At the HISS level, an As dangling bond (backed by one Al, one Ga and one In) with added OH near the interface of Al2O3 on As-terminated In0.5Ga0.5As(001) (in the In0.5Ga0.5As layer, 0.8 Å from its lower arsenic-terminated (001) boundary with Al2O3 (interface 2)) (remark: one site in one model; a lower structure may be missing; the passivant doesn't stay bonded at the defect; the defect moves or rebonds away from this site; the same calculation in HSE06 missed its lab check) shows a defect transition level (-1/-2) above E_V of In0.5Ga0.5As of 0.59 eV.